DFT results

Calculations on ZrSi$_{4}$GeN$_{8}$ in I$\bar{4}$ (-1.6% biaxial strain in the (001) plane) with GFN1-xTB (tight binding) yield an E(ε) − E(0) of 3.220 meV per atom and a ⟨σ$_{∥}$⟩ (tension positive) of -2.881 GPa.